Calculated properties

In experiments on HfSiO4 (I41/a), the density is 7.76 g/cm³ (scheelite type). In experiments on HfSiO4 (amorphous), the band gap is 6.0 eV. HSEsol gives scheelite-type hafnium silicate a calculated E<sub>g</sub>^dir of 6.88 eV, a calculated energy gap including spin-orbit interaction of 6.71 eV, a density of 7.89 g/cc and a decomposition energy (negative if stable) of 58 meV/atom.
r2SCAN+rVV10 predicts that Ca<sub>2</sub>GaSbO<sub>6</sub> (space group R3, No. 146) has a G of 64 GPa and a modulus of elasticity of 168 GPa.
r2SCAN predicts that a (010)-oriented surface of Ba<sub>2</sub>IrO<sub>4</sub> (barium iridium oxide) (space group C2/c, No. 15) has a non-dissociative H<sub>2</sub> adsorption energy with the r2SCAN functional of -0.11 eV.
r2SCAN, harmonic gives the Zr-Pt-Ga compound Zr<sub>6</sub>Pt<sub>7</sub>Ga<sub>16</sub> (space group Fm-3m, No. 225) a softest optical mode frequency at the Γ point (r2SCAN, negative for an unstable mode) of -47 cm^-1, a highest zone-centre mode frequency from r²SCAN, neglecting LO–TO splitting of 229 cm^-1, a DFT (r2SCAN) frequency of the lowest-lying period-doubling lattice mode (imaginary taken as negative) of -59 cm^-1, a largest imaginary phonon frequency (r2SCAN, given as negative, 0 if none) of -59 cm^-1 and a highest phonon frequency calculated with r2SCAN of 232 cm^-1.
r2SCAN gives InGa<sub>3</sub>N<sub>4</sub> (indium gallium nitride) (space group P-43m, No. 215) a conduction-band effective mass of 0.14 m0.
HSE06 gives Ba<sub>2</sub>Ge<sub>5</sub>Si<sub>3</sub>O<sub>18</sub> (space group P-6, No. 174) a calculated energy gap of 5.35 eV.
r2SCAN+U predicts that a (001)-oriented surface of SrBi<sub>2</sub>O<sub>4</sub> (strontium bismuth oxide) (space group C2/m, No. 12) has a surface energy σ of 0.05 J m⁻².
HSE06 gives Lu<sub>2</sub>Ni<sub>2</sub>O<sub>7</sub> (lutetium nickel oxide) (space group Fd-3m, No. 227) a calculated energy gap of 1.86 eV.
r2SCAN+rVV10 predicts that Cu<sub>2</sub>Al<sub>2</sub>Si<sub>5</sub>Se<sub>8</sub>S<sub>2</sub> (space group C2, No. 5) has a net magnetization of 0.00 Bohr magnetons per atom.
HSE06 predicts that lanthanum(III) tungstate (space group C2/c, No. 15) has a calculated energy gap of 5.35 eV.
In experiments on PbO (litharge, P4/nmm), the density is 9.334 g/cm³ (300 K, X-ray cell volume). In experiments on PbO (phase not stated), the cohesive energy is 661.5 kJ/mol (standard enthalpy of atomisation at 298 K). r2SCAN+rVV10 gives PbO (space group Pmc21) a density of 9.79 g/cc, a decomposition energy (negative if stable) of 25 meV/atom and an atomization energy per atom of 4.22 eV atom⁻¹.
RPBE gives CoMn<sub>3</sub>MoN<sub>5</sub> (cobalt manganese molybdenum nitride) (space group P6<sub>3</sub>mc, No. 186) (compare: mixture) a volume V from the Hammer–Hansen–Nørskov functional (RPBE) of 9.39 A^3/atom, an E<sub>form</sub> (GGA-RPBE) of -0.058 eV atom⁻¹ and a maximum atomic moment m<sub>max</sub> at the RPBE level of 3.13 Bohr magnetons.
r2SCAN+rVV10 predicts that interstitial Cu in Cd14SnSe16 (space group Pma2) has a relaxation volume of one Cu interstitial of 13.9 Å3 and a M<sub>tot</sub>(host cell + one Cu atom) − M<sub>tot</sub>(host cell) of 0.00 Bohr magnetons.
r2SCAN predicts that Y2CoOs3Si4 (space group P-4m2) has a density of 9.44 g/cc, a decomposition energy (negative if stable) of 8 meV/atom, an atomization energy per atom of 6.37 eV atom⁻¹ and a DOS(E<sub>F</sub>) of 0.45 per eV per atom.
r2SCAN gives a (110)-oriented surface of TaFeAs (tantalum iron arsenide) (space group F-43m, No. 216) (non-spin-polarized) a work function Φ of 4.10 eV.
r2SCAN predicts that Zr<sub>27</sub>C<sub>26</sub> (zirconium carbide) (space group Fm-3m, No. 225) has a G of 166 GPa and a modulus of elasticity of 398 GPa.